DFT results

BaHg2PAs (P4mm, #99), using the BaSn2PAs cell parameters; GGA-PBEsol (remark: doubtful); density of states within about 0.2 eV of the Fermi level: 0.568 states/eV per atom
ScNbSe2Te2 (P-6m2); r2SCAN+D3(BJ); density of states within about 0.2 eV of the Fermi level: 0.968 states/eV per atom
magnesium oxide (MgO2) (I41/amd, #141); revTPSS; density of states within about 0.2 eV of the Fermi level: 1.546 states/eV per atom
BaMnPAs (I4/mmm, #139), under 1 GPa pressure; GGA-PBEsol (remark: doubtful); density of states within about 0.2 eV of the Fermi level: 0.465 states/eV per atom
potassium copper arsenide (KCu4As2) (R-3m, #166), (0001)-plane biaxial strain: -1.5%; GGA-PBEsol; density of states within about 0.2 eV of the Fermi level: 0.267 states/eV per atom
CoRh intermetallic (Cmcm, #63); RPBE (remark: not the ground state); density of states within about 0.2 eV of the Fermi level: 1.161 states/eV per atom; mean Fermi velocity: 2.543 10⁵ m/s; spin polarisation near the Fermi level: -20.45 %; largest spin moment on one atom: 1.951 μB
Zr2PtCu intermetallic (P4/mmm, #123); LDA (VWN); density of states within about 0.2 eV of the Fermi level: 0.977 states/eV per atom
Tl2VCS (P-6m2, #187); GGA-PBEsol; density of states within about 0.2 eV of the Fermi level: 0.587 states/eV per atom; spin polarisation near the Fermi level: 62.66 %; largest spin moment on one atom: 0.695 μB
copper vanadium oxide (Cu4VO4) (I-4, #82); GGA-PBEsol; density of states within about 0.2 eV of the Fermi level: 0.522 states/eV per atom
rhenium antimonide (ReSb4) (P-1, #2), (100)-plane biaxial strain: +0.5%; GGA-PBE; density of states within about 0.2 eV of the Fermi level: 0.344 states/eV per atom
B2 TiRu (Pm-3m, #221); DFT-LDA; density of states within about 0.2 eV of the Fermi level: 0.271 states/eV per atom; mean Fermi velocity: 6.805 10⁵ m/s
tantalum niobium silicide (Ta2NbSi6) (C222, #21); WC (remark: doubtful: the average over energy may be far from the value at the Fermi level itself, and can even change the other way); density of states within about 0.2 eV of the Fermi level: 0.372 states/eV per atom
CuGaSSe (P3m1, #156), ε_biax = +1% in the (11-20) plane, all other strains zero; GGA-PBE; density of states within about 0.2 eV of the Fermi level: 0.274 states/eV per atom; mean Fermi velocity: 2.380 10⁵ m/s; energy relative to the unstrained cell: 1.825 meV/atom; mean in-plane stress, positive in tension: 1.386 GPa
HgCuBr2 (P-4m2); r2SCAN+D3(BJ); density of states within about 0.2 eV of the Fermi level: 0.584 states/eV per atom; mean Fermi velocity: 2.478 10⁵ m/s
CsFe2SiAs (I4mm, #107), (001)-plane biaxial strain: +1%; GGA-PBEsol; density of states within about 0.2 eV of the Fermi level: 0.934 states/eV per atom; spin polarisation near the Fermi level: -70.68 %; largest spin moment on one atom: 1.321 μB; energy relative to the unstrained cell: 0.715 meV/atom; mean in-plane stress, positive in tension: 0.525 GPa
iridium cobalt silicide (IrCoSi2) (Pmn21, #31), using the IrPtSi2 cell parameters; GGA-PBEsol; density of states within about 0.2 eV of the Fermi level: 0.808 states/eV per atom